formula  space group  functional  result
monoclinic Sc2Se4Sn  #12  r2SCAN+rVV10  density of states effective mass for electrons 0.96 m0; effective conduction band density of states (300 K) 2.4e+19 per cm³; energy of the next conduction band above the lowest one 0.47 eV; effective mass of holes 0.53 m0; effective hole mass for density of states calculations 0.64 m0; Nv at 300 K 1.3e+19 per cm³
tetragonal BaBr4Pt  #119  r2SCAN+rVV10  density of states effective mass for electrons 1.9 m0; effective conduction band density of states (300 K) 6.5e+19 per cm³; energy of the next conduction band above the lowest one 3.04 eV; effective mass of holes 3.7 m0; effective hole mass for density of states calculations 8.7 m0; Nv at 300 K 6.4e+20 per cm³
Cu2NpBr6  P21/c  r2SCAN+rVV10  density of states effective mass for electrons 17 m0; effective conduction band density of states (300 K) 1.8e+21 per cm³; energy offset of the next same-spin conduction band 0.00 eV; effective mass of holes 12 m0; effective hole mass for density of states calculations 12 m0; Nv at 300 K 1.1e+21 per cm³
orthorhombic barium ferrate  #62  r2SCAN+U  density of states effective mass for electrons 12 m0; effective conduction band density of states (300 K) 1.1e+21 per cm³; energy offset of the next same-spin conduction band 0.00 eV; effective mass of holes 5.5 m0; effective hole mass for density of states calculations 8.4 m0; Nv at 300 K 6.1e+20 per cm³
orthorhombic O8Ti3V  #21  r2SCAN+U  density of states effective mass for electrons 3.9 m0; effective conduction band density of states (300 K) 1.9e+20 per cm³; energy offset of the next same-spin conduction band 0.04 eV; energy of the opposite-spin conduction band minimum above the CBM 0.09 eV; effective mass of holes 6.9 m0; effective hole mass for density of states calculations 6.2 m0
triclinic CsI6SrTi  #1  r2SCAN+U+rVV10  density of states effective mass for electrons 4.6 m0; effective conduction band density of states (300 K) 2.5e+20 per cm³; energy offset of the next same-spin conduction band 0.06 eV; energy of the opposite-spin conduction band minimum above the CBM 0.70 eV; effective mass of holes 4.4 m0; effective hole mass for density of states calculations 3.1 m0
spinel Al2HgS4  -  r2SCAN meta-GGA  density of states effective mass for electrons 0.16 m0; effective conduction band density of states (300 K) 1.6e+18 per cm³; energy of the next conduction band above the lowest one 0.37 eV; effective mass of holes 0.70 m0; effective hole mass for density of states calculations 4.7 m0; Nv at 300 K 2.5e+20 per cm³
orthorhombic Ag3F7Te  #36  r2SCAN meta-GGA  density of states effective mass for electrons 2.4 m0; effective conduction band density of states (300 K) 9.3e+19 per cm³; energy of the next conduction band above the lowest one 0.70 eV; effective mass of holes 6.1 m0; effective hole mass for density of states calculations 8.1 m0; Nv at 300 K 5.8e+20 per cm³